Task: estimate the HSE06 result for a substitutional Zn impurity next to a substitutional Zn impurity in diamond cubic Si in #227 (q = 0, S = 1, approximate D3d symmetry) (remark: the ground state is unsure; probably depends on the cell's size).
Answer: net spin on all the Si atoms 1.78 electrons and net spin on all the Zn atoms 0.22 electrons

Task: estimate the HSE06 on r²SCAN geometries result for an O atom (bonded to 2 Ga and 1 Zn at 1.82 to 2.00 Å) in amorphous 1:3:2 indium-gallium-zinc oxide (defect-free, melt-quenched sample 3) (remark: such values missed their lab check; a learned potential made the glass).
Answer: quadrupole coupling C_Q of ¹⁷O 5.07 MHz

Task: estimate the ωB97M-V//ωB97X-D3(BJ) result for the product complex of the gas-phase ligand exchange SiH3N(CH3)2 + Al(C2H5)3 → SiH2(CH2CH3)(N(CH3)2) + AlH(C2H5)2 (singlet state) (remark: not checked against measurements).
Answer: enthalpy at 298 K relative to the separated reactants -117.0 kJ/mol

Q: What does r²SCAN+rVV10 give for the reaction Mg-O + H2O → Mg-OH + H-O of one molecule with one Mg-O bond in MgAl2O4 glass (single typical site, bond length 2.05 Å, first shell of target Mg: 5 O, of leaving O: 3 Al and 1 Mg, angles to the bond at O: 96°, 111°, 114°) (remark: not checked against measurements; a learned potential made the glass; other bonds change too; the search is unsure in glasses with a metal)?
A: The energy of the molecule beside the bond before it reacts (relative to the free gas and the empty glass) is 0.73 eV.

Task: estimate the r²SCAN+rVV10 result for (cyclopentadienyl)tris(dimethylamido)hafnium adsorbed on a full inhibitor layer of butanoic acid (bound by nPrCOOH → C4H7O2* + ½ H2; 6.3 per nm²) on bare ruthenium(0001) (supercell area of 1.57 nm²).
Answer: shortest distance from the molecule's H to an inhibitor's H 2.19 Å, height of the precursor's Hf above the undisturbed layer's top heavy atom 4.1 Å and net Bader charge of the adsorbed molecule 0.01 e

Task: estimate the RPBE//rev-vdW-DF2 result for the dissociation of adsorbed CH3CHCH into adsorbed CH3CCH and H on the Al/Co-terminated CoAl(110) surface (remark: not checked against measurements).
Answer: reaction energy (each species adsorbed separately) -0.61 eV

Q: What does PW6B95-D3(BJ)//ωB97X-D3(BJ) give for the vapor-phase conversion of IrCl(CO)2 into Ir(SiH2Cl)Cl2(CO)2 via SiH2Cl2 oxidative addition (remark: the same calculation in ωB97M-V missed its lab check on transition metals' reaction enthalpies)?
A: The reaction enthalpy at 298 K is -74.6 kJ/mol.

Task: estimate the r²SCAN+rVV10//rev-vdW-DF2 result for the (111) facet of Ni2Si in #62 (outer planes as cut: Si/Ni/Ni/Ni at depths of 0.0/0.6/0.7/0.9 Å, axes: 5.0 × 3.7 × 7.0 Å) (remark: not checked against measurements).
Answer: surface energy (at mid-range chemical potentials) 2.92 J/m²

Task: estimate the HSE06 result for Nb on the Si site in β-Si3N4 in #176 (most stable configuration of each charge state) (remark: the supercell may bias an open shell's anisotropy; not checked against measurements).
Answer: change in formation energy at a hydrostatic volume change of -1.5% (charge 0) 252 meV, change in formation energy at a hydrostatic volume change of +1.5% (charge 0) -250 meV, change in formation energy at -2% biaxial strain in the (001) plane (charge 0) 361 meV, change in formation energy at +2% biaxial strain in the (001) plane (charge 0) -403 meV, change in formation energy at -1% strain under uniaxial stress along [100] in the most favourable orientation (charge 0) 4 meV and change in formation energy at +1% strain under uniaxial stress along [100] in the most favourable orientation (charge 0) -109 meV

Task: estimate the PBEsol ΔSCF on r²SCAN+rVV10 geometries result for a Zn atom (bonded to 2 C, and to O and Zn of the surface) of intact adsorbed ZnMe2 on InGaZnO4 (amorphous, bare surface) (surface concentration Γ = 0.86 nm⁻²) (remark: not checked against measurements; one small patch, and a learned potential made the glass; at best metastable, as a reacted form is lower).
Answer: core-level Zn 2p3/2 binding-energy shift (relative to Zn bonded to 2 C in gaseous ZnMe2) -0.74 eV

Task: estimate the HSE06 result for B on the Si site in hafnon (HfSiO4) (remark: not checked against measurements).
Answer: highest stable charge 2 e and lowest stable charge -1 e

Task: estimate the r2SCAN result for an O atom (bonded to 4 In; 2.65 Å from the defect) at interstitial H (charge -1; as H on metal; nearest metals In at 1.8 Å, In at 2.0 Å, Ga at 3.2 Å, In at 3.3 Å and Zn at 3.5 Å) in amorphous 10:1:1 indium-gallium-zinc oxide (remark: such values missed their lab check; a learned potential made the glass; usually not the lowest form at this charge).
Answer: quadrupole coupling C_Q of ¹⁷O 3.27 MHz and field-gradient asymmetry η 0.37

Task: estimate the r2SCAN result for Br on the N site in wurtzite AlN (charge state +2).
Answer: on-site force constant of Br (softest direction) 12.3 eV/Å², on-site force constant of Br (intermediate direction) 14.2 eV/Å² and on-site force constant of Br (stiffest direction) 14.2 eV/Å²

Q: What does r²SCAN+rVV10//rev-vdW-DF2 give for CoO–acac bond cleavage in CoO(acac)*, leaving CoO* and acac*, on Co(0001) (acac: acetylacetonate) (remark: this method puts whole depositions too far uphill)?
A: The reaction energy (each species adsorbed separately) is 0.21 eV.

Q: What does r²SCAN+rVV10 give for the reaction HF(g) → HF(surface, split or whole) on 0.9 HF/nm² adsorbed on hydroxylated monoclinic HfO2(001) with an initial bridging-OH coverage of 7.6 nm⁻² (cell area 1.05 nm²) (remark: not checked against measurements)?
A: The mean reaction energy (from zero up to this coverage) is -1.67 eV.

Task: estimate the optB88-vdW//rev-vdW-DF2 result for the reaction Mo(C6H6)2(g) + 4 O3(g) → Mo(s) + C6H6(g) + 6 CO2(g) + 3 H2(g) (remark: this method missed its lab check, putting depositions too far uphill).
Answer: electronic reaction energy -30.72 eV, reaction free energy with each gas at 1 bar (200 °C) -34.20 eV, reaction free energy with each gas at 1 bar (300 °C) -34.86 eV and reaction free energy with each gas at 1 bar (400 °C) -35.52 eV